We ran r²SCAN+rVV10 on GaMg2AgSe4 (I-42m) and found that its density is 4.45 g/cm³, its energy above competing phases is 17 meV/atom and its cohesive energy is 3.56 eV/atom. When Ta8SiBSb4H2 (I422) is calculated with r²SCAN, the density is 12.29 g/cm³, the energy above competing phases is 374 meV/atom, the cohesive energy is 5.58 eV/atom and the states at Fermi level is 0.59 per eV per atom. We ran r²SCAN on In4AgBa (Cmcm) and found that its density is 7.16 g/cm³, its energy above competing phases is 56 meV/atom, its cohesive energy is 2.79 eV/atom and its states at Fermi level is 0.32 per eV per atom. When ScW2Mo (F-43m) is calculated with r²SCAN, the density is 12.76 g/cm³, the energy above competing phases is 211 meV/atom, the cohesive energy is 6.19 eV/atom and the states at Fermi level is 1.01 per eV per atom. When Be2Y (P6/mmm) is calculated with r²SCAN, the density is 3.51 g/cm³, the energy above competing phases is 184 meV/atom, the cohesive energy is 3.86 eV/atom and the states at Fermi level is 0.81 per eV per atom. When Zn3BiO3F5 (Pmn21) is calculated with r²SCAN+rVV10, the density is 6.37 g/cm³, the cohesive energy is 3.74 eV/atom and the states at Fermi level is 0.019 per eV per atom. We ran r²SCAN on Al3Ir (P63/mmc) and found that its density is 7.43 g/cm³, its energy above competing phases is -16 meV/atom, its cohesive energy is 5.22 eV/atom and its states at Fermi level is 0.22 per eV per atom. When Nb2NiO6 (P42/mnm) is calculated with r²SCAN+U, the density is 5.55 g/cm³ and the energy above competing phases is 30 meV/atom. When Ca6Sc2O9 (P-31m) is calculated with r²SCAN, the density is 3.43 g/cm³, the energy above competing phases is 82 meV/atom and the cohesive energy is 6.04 eV/atom. We ran r²SCAN on Cu6Dy4S9 (P-3m1) and found that its density is 5.97 g/cm³ and its energy above competing phases is 3 meV/atom. When SnCd15Te16 (I-43m) is calculated with r²SCAN+rVV10, the density is 5.67 g/cm³ and the cohesive energy is 2.45 eV/atom. We ran r²SCAN on Ruddlesden–Popper Zr2Ba3O7 and found that its density is 6.08 g/cm³, its energy above competing phases is -1 meV/atom and its cohesive energy is 6.59 eV/atom. When Ca3TeO6 (R-3) is calculated with r²SCAN, the density is 4.07 g/cm³, the energy above competing phases is -75 meV/atom and the cohesive energy is 5.18 eV/atom. When AgMg2AlS4 (I-4) is calculated with r²SCAN, the density is 2.95 g/cm³, the energy above competing phases is 24 meV/atom and the cohesive energy is 3.98 eV/atom. When Al7Hf2NaSi (P4/nmm) is calculated with r²SCAN, the density is 5.08 g/cm³, the cohesive energy is 4.32 eV/atom and the states at Fermi level is 0.222 per eV per atom. We ran r²SCAN on Cu2PtI3 (Imm2) and found that its density is 7.05 g/cm³, its energy above competing phases is 282 meV/atom, its cohesive energy is 2.82 eV/atom and its states at Fermi level is 0.39 per eV per atom.